With r2SCAN, we obtain for Hf7SiO16 (F-43m) a density of 9.85 g/cm³, an energy above competing phases of 89 meV/atom and a cohesive energy of 7.57 eV/atom. Calculations on the (11-20) surface of SbAsSe3 (R3m) with r2SCAN+rVV10 yield a surface energy of 0.4 J/m². With DD-r2SCANH with spin-orbit coupling, we obtain for CuCoO2 delafossite a calculated band gap of 2.0 eV. With r2SCAN, we obtain for W2CuGaAl4 (P4_2/mcm) a bulk modulus of 170 GPa. With r2SCAN+rVV10, we obtain for the (111) surface of CaSn2S4 (Cmmm) a surface energy of 0.2 J/m². Calculations on the (111) facet of Co2P (Fm-3m) (without spin polarization) with PBEsol yield a work function of 4.5 eV. With r2SCAN+U, we obtain for TlMnAlO5 (Pbam) a net magnetic moment of 0.0 μB per atom. Calculations on Mn2Ge3O8 (C2/m) with Boltzmann equation in r2SCAN+U (remark: without scattering by spins) yield a ratio of the best direction's lattice thermal conductivity to the worst's at 300 K by the Boltzmann equation in r2SCAN+U of 1.63, a lattice thermal conductivity in its worst direction at 300 K by the Boltzmann equation in r2SCAN+U of 8.41 W/(m K) and a mean lattice thermal conductivity in r2SCAN+U at 300 K of 10.98 W/(m K).